1. RbCoCl3 (P4/mmm): r2SCAN linear response magnon bandwidth by linear response 90 meV, Curie-Weiss temperature by linear response -469 K, magnon speed by linear response 41.9 km/s
2. cubic DyTl (Pm-3m): DFT (PBE) density 11.13 g/cm³, energy above competing phases -20 meV/atom, states at Fermi level 0.81 per eV per atom